Simulation summary

Formula & Space group & Case & Functional & Remark & Result \\
\hline
α-quartz SiO2 & - & defect pair of oxygen-site carbon and oxygen-site carbon, charge -1, C1 symmetry, local vibrational mode: the highest of 2, shared by the defect's C and C, in a phonon gap & RPBE at r²SCAN's lattice & its lab check passed, but had no case like this & harmonic frequency ω 1006 cm-1 \\
β-Si3N4(0001) covered with NH2 (6.0 nm⁻²) and NH (6.0 nm⁻²) & - & band of the antisymmetric C-H stretch of CH3 bonded to C (4 modes per cell) at the reacting site after the step N-H* + Hf(MeCp)2Me(OMe) → N-Hf(MeCp)2(OMe)* + CH4, 1.5 nm² cell & rev-vdW-DF2 & such values missed their lab check in r2SCAN+rVV10; the product may have lower forms & intensity-weighted ⟨ν̃_harm⟩ 3002 cm-1 \\
H-saturated Si(100)-2×1 (two H per dimer, one on each Si) & - & band of the antisymmetric deformation of CH3 bonded to C (2 modes per cell) at the reacting site after the step Si-H* + Si(nPr)(OMe)3 → Si-Si(nPr)(OMe)2* + MeOH, 1.2 nm² cell & DFT-PBEsol & the product may have lower forms & intensity-weighted ⟨ν̃_harm⟩ 1421 cm-1 \\
baddeleyite-type HfO2 & - & defect pair of an interstitial nitrogen atom and hafnium-site niobium, charge +4, C1 symmetry, local vibrational mode: the highest of 2 & RPBE at r²SCAN's lattice & its lab check passed, but had no case like this & harmonic frequency ω 981 cm-1 \\
4H-SiC & P63mc & Cl on C's site next to P on C's site, 4H polytype, charge -1, C1 symmetry, local vibrational mode: the 2nd highest of 2, in a phonon gap & PBEsol at r²SCAN's lattice & its lab check passed, but had no case like this & harmonic frequency ω 626 cm-1 \\